First-principles data

compound  case  functional  remark  result
adlayer of EtCp on Co/Si-terminated CoSi(100)  1.56 nm² surface supercell  r2SCAN+rVV10//rev-vdW-DF2  not checked against measurements; at best metastable in rev-vdW-DF2; the slab's lower magnetic state isn't used  E_form per adsorbate (mean, 5.1 nm⁻², reference states CH₄(g), H₂(g)) 7.91 eV
amorphous Ga-Zn mixed oxide with a molar Ga-to-Zn ratio of 1:1  O atom (bonded to 4 Ga; to 2 Ga and 1 Zn without the defect; 2.55 Å from the defect) at interstitial H (charge -1; as H on metal; nearest metals Zn at 1.6 Å, Ga at 2.2 Å, Ga at 2.4 Å, Ga at 2.9 Å and Ga at 3.0 Å)  r2SCAN meta-GGA  not checked against measurements; a learned potential made the glass; usually not the lowest form at this charge; without the cell's charged background, about 0.2 eV higher per unit of positive charge; with the core hole its sign may differ  initial-state O 1s core-level binding energy shift relative to the O average in the defect-free film -0.09 eV; change in the atom's initial-state O 1s binding energy on introducing the defect -0.04 eV